formula & space group & case & theory & remark & result & experiment \\
\hline
manganese diboride & P6/mmm & - & DFT-LDA & - & electronic density of states near the Fermi level (within about 0.4 eV) 0.336 states/eV per atom; maximum site-projected spin moment 1.990 Bohr magnetons & ordered moment = 2.6 μB (for Mn, 77 K) \\
Cd1 Se1 Te1 Zn1 & Pmm2 & - & r2SCAN meta-GGA & - & Debye temperature from elastic constants 205.6 K & - \\
Cu1 Fe2 Ru9 & P4/mmm & - & rMS-RPBEl & doubtful: it includes the strain energy of another functional's geometry & E_f 0.2 eV atom⁻¹ & - \\
Mo2 Nb1 O8 V1 & P2/m & - & PET-OMAD-S (machine-learned potential) & - & mean atomic volume 11 Å³ per atom & - \\
Al5 Ga1 In2 N8 & Cm & - & evGW0@r2SCAN & - & calculated bandgap 3.4 eV & - \\
As5 S3 Sb1 Se6 & Cm & uniaxial strain ε = -3% along [100] & r2SCAN+D3(BJ) & - & mean atomic volume 23 Å³ per atom & - \\
WCoPt6 & Fmmm & - & EAM (force field) & - & incompressibility 257 GPa & - \\
As4 B3 Bi2 Ga3 & P3m1 & [11-20] axis strained by +4.5%, remaining dimensions unchanged & r2SCAN meta-GGA & - & E_strained − E_unstrained 18.24 meV atom⁻¹; uniaxial stress (+ tensile, − compressive) 6.095 GPa & - \\
B1 N3 Sr2 Zn1 & P4/mmm & - & r2SCAN meta-GGA & - & density ρ 4.405 g cm⁻³; average nearest-neighbor distance 1.996 angstrom; a 3.433 angstrom; lattice parameter c 9.387 angstrom; average nearest-neighbor distance at the 6-coordinate Zn site 2.737 angstrom & - \\
Cd1 Pb5 S2 Se4 & P1 & - & PET-MAD-S 1.6 (machine-learned potential) & - & mean atomic volume 28 Å³ per atom & - \\
Ge1 La4 Si3 & Pmm2 & +1.5% equibiaxial strain in (001) & r2SCAN meta-GGA & - & a 4.085 angstrom; b-axis lattice constant 4.680 angstrom; lattice parameter c 11.20 angstrom; density ρ 5.526 g cm⁻³; average nearest-neighbor distance 2.895 angstrom; shortest La–neighbor distance in the first coordination shell 3.193 angstrom & - \\
AuSn & Pm-3m & - & PET-MAD-S 1.6 (machine-learned potential) & - & E_f 0.1 eV atom⁻¹ & AuSn (hexagonal, P63/mmc): formation enthalpy = -30.5 kJ/mol (298 K) \\
Hg3 Ni2 Zr1 & P6/mmm & - & vdW-DF2 & - & E_f 0.5 eV atom⁻¹ & - \\
Co1 Sc1 Ti1 Zn1 & P4mm & - & DFT (PBEsol) & - & E_f -0.3 eV atom⁻¹ & - \\
Co2 Cr1 Ni9 & P4/mmm & - & PBEsol+DMFT & - & highest long-lived on-site d-electron moment in the paramagnetic (PM) phase 1.856 Bohr magnetons; maximum short-time (τ = 0) d-shell moment 2.702 Bohr magnetons; m*/m_band 3.033 & - \\
diiron silicide & P-3m1 & -0.5% equibiaxial strain in (0001) & DFT (PBEsol) & - & strain along the (0001) plane normal 0.326 % & - \\
Ga5 Lu1 Ni1 & P4/mmm & +4.5% equibiaxial strain in (001) & PET-MAD-S 1.6 (machine-learned potential) & - & E_strained − E_unstrained 28.02 meV atom⁻¹; average in-plane stress (tensile positive) 5.638 GPa & - \\
Au2 Ni3 Ti1 & Cmmm & - & PET-OMat-S (machine-learned potential) & - & lowest zone-centre optic mode frequency (negative when imaginary) 83.99 1/cm & - \\
Cs1 Cu1 Np1 S3 & Cmcm & - & DFT (PBEsol) & - & electronic density of states near the Fermi level (within about 0.4 eV) 0.999 states/eV per atom; spin polarization near the Fermi level 99.99 %; maximum site-projected spin moment 2.921 Bohr magnetons & - \\
Cd6S5Te & R3 & - & WC & - & orientationally averaged effective hole mass (harmonic average) 0.322 m_e & - \\
Rb2In2As2O & C2/m & - & DFT-LDA & - & mean atomic volume 26 Å³ per atom & - \\
Be4 Mg2 Se3 Te3 & P3m1 & at the lattice parameters of Cd2Be4Se3Te3 & evGW@r2SCAN & - & calculated minimum direct band gap 2.932 eV & - \\
Ru2 W1 Zn1 & Fm-3m & - & SCAN & - & electronic density of states near the Fermi level (within about 0.2 eV) 0.103 states/eV per atom & - \\
Ni3 V2 & Cmcm & - & HSE06 hybrid DFT & - & net spin moment 0.7 μ_B/atom & - \\